Computed values

When SnSb4Te7 in P21/m is calculated with r2SCAN+rVV10, the field gradient Vzz (Sn) is -8.22 ×10²¹ V/m² and the field gradient's asymmetry (Sn) is 0.01.

We ran r2SCAN+rVV10 on H1 P3 Sr5 in P63/mcm and found that its nearest neighbours (Sr–H) is 2.80 Å and its nearest neighbours (Sr–P) is 3.00 Å.

We ran r2SCAN meta-GGA on Co1 Ge1 Mn1 in Pnma (remark: metallic, and in good metals electrons carry most of the heat) and found that its electronic thermal conductivity by Wiedemann Franz at 300 K (PBEsol) is 22 W/(m K), its bulk over shear modulus is 2.36, its longitudinal sound speed is 5.47 km/s, its transverse sound speed is 2.85 km/s, its mean sound speed is 3.19 km/s, its Debye temperature is 404 K and its minimum lattice thermal conductivity is 1.1 W/(m K).

When Hf5 Pd1 Zn4 in P4/mmm is calculated with r2SCAN meta-GGA, the electrons per atom (filled shells, Hf 5d) is 3.4, the band centre from the Fermi level (filled shells, Hf 5d) is -2.20 eV, the electrons per atom (filled shells, Pd 4d) is 9.2, the band centre from the Fermi level (filled shells, Pd 4d) is -4.08 eV, the electrons per atom (filled shells, Zn 3d) is 9.9 and the band centre from the Fermi level (filled shells, Zn 3d) is -7.54 eV.